1. AlIr (Pm-3m), I trapped at a vacancy of Al, I next to 8 Ir and 6 Al: r²SCAN (remark: the real crystal is probably full of vacancies, unlike this ideal one) shortest iodine-iridium distance 2.72 Å, shortest iodine-aluminum distance 3.01 Å, I offset from the closest perfect-lattice Al position (a vacancy) 0.00 Å